First-principles data

Q: What does LDA give for ZrPtGe in #216 ((001)-plane biaxial strain: -4.5%, cell clamped out of plane)?
A: The calculated E$_g$ (direct) is 1.792 eV.

Q: What does LDA give for LaZn$_3$In in #107?
A: The cell volume per atom is 19.8 Å³ per atom.

Q: What does r²SCAN give for FrK$_3$Cl$_4$ in #65?
A: The cell volume per atom is 35.0 Å³ per atom.

Task: estimate the HSE06 result for MgCdHg2S4 in Cm.
Answer: calculated E$_g$ (direct) 1.464 eV

Task: estimate the HSE12 result for Al4P2AsSb in Amm2.
Answer: calculated energy gap 1.27 eV

Task: estimate the r²SCAN result for AgAsS in Pnma.
Answer: lowest ω$_{opt}$(Γ) (< 0 if imaginary) 14.58 1/cm, mean κ$_{lat}$ (T = 300 K) 0.998 W m⁻¹ K⁻¹ and κ$_l$,avg (300 K, no isotope scattering) 1.000 W m⁻¹ K⁻¹

Task: estimate the vdW-DF-C09 result for MoIr in #38 (remark: doubtful: it includes the strain energy of another functional's geometry).
Answer: ΔH$_f$ -0.21 eV per atom

Task: estimate the r²SCAN result for La$_2$PdCuGe$_2$ in #187 (external pressure of 3 GPa).
Answer: density of states within about 0.2 eV of the Fermi energy 0.532 states/eV per atom